Simulation summary

[DFT (r2SCAN)] beta-NaFeO2-type MgN2Si (100) surface, 13.2 Å film (remark: doubtful: it includes the strain energy of another functional's geometry): surface energy per unit area = 2.11 J m-2
[DFT (PBE)] TlSe (space group P63/mmc), (10-10) surface, 13.5 Å film: density of states within about 0.2 eV of the Fermi energy = 0.402 states/eV per atom
[DFT (PBEsol)] Li4AgCl5 (space group I4/mmm): Debye characteristic temperature from elastic data = 311.8 K
[DFT (PBEsol)] LaCeCl6 (space group P-6): unit cell dimension a = 7.436 Å, c = 4.242 Å
[r2SCAN+rVV10] AlNO4 (space group I-4), (100) surface, 6.9 Å film (remark: doubtful: it includes the strain energy of another functional's geometry): surface energy per unit area = -0.24 J m-2
[PET-OMAD-S (machine-learned potential)] AgAl2Cu (space group Cm, no. 8): enthalpy of formation = -0.10 eV/atom
[SevenNet-0 (machine-learned potential)] C3Nb2Ti (space group Immm, no. 71): bulk elastic modulus = 285 GPa
[DFT (PBEsol)] BaLi4N2 (space group I41/amd, no. 141): mean atomic volume = 14.7 Å3/atom
[DFT (PBEsol)] naquite (FeSi), (001) facet, 11.1 Å film (remark: doubtful): work function = 4.65 eV
[PBE+D3(BJ)] ordered MoS0.5Se1.5 (space group P3m1, no. 156), neutral lithium in an interstitial position (Li(i)), 24-atom cell: greatest distance moved by any host atom = 0.075 Å
[PET-MAD-S 1.6 (machine-learned potential)] BrCu2P (11-20) surface (space group R3m, no. 160), 7.3 Å film (remark: doubtful: the cells may differ in a second way, such as a distortion that only some of them made, so their differences needn't come from the stated change): surface energy per unit area = -0.15 J m-2
[rev-vdW-DF2] AsB (space group P63/mmc, no. 194), 2D form, 2 layers: EA = 4.81 eV
[DFT (PBE)] C5Si3 (space group P3m1, no. 156): mean atomic volume = 9.5 Å3/atom
[optB88-vdW] GePb3SSeTe2 (space group Pmm2, no. 25) (remark: doubtful: it includes the strain energy of another functional's geometry): energy relative to the composition-weighted average of Pb4SSeTe2 and Ge4SSeTe2 in their Pmm2 forms = 5.797 meV per atom
[DFT (PBE)] MnNiSeTe (11-20) surface (space group P3m1, no. 156), 5.8 Å film: surface energy per unit area = 0.17 J m-2
[DFT (r2SCAN)] CoNiSi4 (100) surface (space group C2/m, no. 12), 12.3 Å film: work function = 5.01 eV